First-principles data

YSbS3 (P21/m), S on Sb's site by HSE -> (-1/+1) thermodynamic transition level above the valence band edge 0.37 eV, (-1/+1) thermodynamic transition level below the conduction band edge 1.02 eV
Mg2HfO4 (magnesium hafnium oxide) (C2/m, No. 12), Nb_Hf, optimal growth conditions for forming the defect by r²SCAN with HSE06 band edges -> defect formation energy at mid-gap -0.55 eV